{"compound": "Cl2 I1 Na3", "space_group": "P-3m1", "system": "S_I, site fraction 1/4", "method": "PBE", "remark": "doubtful", "net μ_spin per cell [μB]": 0.999}
{"compound": "NbO2", "space_group": "P63/mmc", "system": "sheet, 3 layers", "method": "PBE+D3(BJ)", "electronic density of states near the Fermi level (within about 0.2 eV) [states/eV per atom]": 0.726}
{"compound": "Ce1 Fe1 Ni1 Si1", "space_group": "Cmcm", "system": "(001) surface, 6.0 Å thick film", "method": "PBE", "remark": "doubtful", "electronic density of states near the Fermi level (within about 0.2 eV) [states/eV per atom]": 1.602, "spin polarization around the Fermi energy [%]": -49.74, "largest atomic spin magnetic moment [μB]": 1.385}
{"compound": "orthorhombic nickel monogermanide", "space_group": "Pnma", "system": "(100) surface, 10.8 Å thick film", "method": "r2SCAN", "electronic density of states near the Fermi level (within about 0.2 eV) [states/eV per atom]": 0.428}
{"compound": "ordered Ga0.25Al0.75P0.25As0.75", "space_group": "Cm", "system": "(010) surface, 4.0 Å thick film", "method": "WC", "computed E_gap [eV]": 1.84}
{"compound": "Sb1 Te1", "space_group": "P-3m1", "system": "(10-10) surface, 12.4 Å thick film", "method": "PBEsol", "average distance from each atom to its closest neighbor [Å]": 2.895, "film thickness (nucleus to nucleus) [Å]": 11.99, "smallest interatomic separation [Å]": 2.697}
{"compound": "zincblende cadmium(II) telluride", "space_group": "F-43m", "system": "(110) surface, 4.6 Å thick film", "method": "PBEsol", "average distance from each atom to its closest neighbor [Å]": 2.730, "film thickness (nucleus to nucleus) [Å]": 2.808, "smallest interatomic separation [Å]": 2.730}
{"compound": "Ag (elemental silver)", "system": "(0001)-oriented film, ~14 Å thick, outermost Ag replaced by Cu", "method": "PBE", "electronic density of states near the Fermi level (within about 0.2 eV) [states/eV per atom]": 0.321}
{"compound": "C3 N3 Nb1 Ti5", "space_group": "Cm", "system": "Se_N (next to 2 Nb and 4 Ti), Se doping level: 11.1%", "method": "PBEsol", "electronic density of states near the Fermi level (within about 0.4 eV) [states/eV per atom]": 0.348}
{"compound": "Li2 O2 Pd1", "space_group": "Immm", "system": "(010) surface, 5.7 Å thick film", "method": "PBE", "γ_surf [J m-2]": 0.75}
{"compound": "AlN", "space_group": "F-43m", "system": "Se substituting for N, 1 in 16", "method": "PBE+D3(BJ)", "remark": "doubtful", "net μ_spin per cell [μB]": 0.344, "largest atomic spin magnetic moment [μB]": 0.052}
{"compound": "CsCaCl3 (caesium calcium chloride)", "space_group": "Cmmm", "system": "neutral V_Ca, -1.5% biaxial epitaxial strain on (110) (ordered-phase indexing), 30-atom simulation cell", "method": "PBE", "average outward relaxation of the first-neighbor shell around the defect [Å]": 0.034, "maximum displacement of a host atom from its unrelaxed position [Å]": 0.198}
{"compound": "Al3 In1 N6 Sc2", "space_group": "P31m", "method": "LDA", "conduction-band effective mass [m_e]": 0.35}
{"compound": "As2S3 (diarsenic trisulfide)", "space_group": "P21/c", "system": "free-standing 2D crystal, layer count 1", "method": "SevenNet-0+D3(BJ) (machine-learned potential)", "E_form [eV atom⁻¹]": -0.10}
{"compound": "V2C (vanadium hemicarbide)", "space_group": "P-3m1", "system": "(10-10) surface, 12.4 Å thick film", "method": "PBE", "electronic density of states near the Fermi level (within about 0.2 eV) [states/eV per atom]": 0.750}
{"compound": "vacancy-ordered double perovskite cesium hexachlorotellurate", "system": "K_Cs, site fraction 1/8", "method": "PBE", "lattice parameter a [Å]": 10.75, "average distance from the impurity site to the 12 nearest atoms [Å]": 3.731, "per-atom volume change ΔV/V0 [%]": -1.587}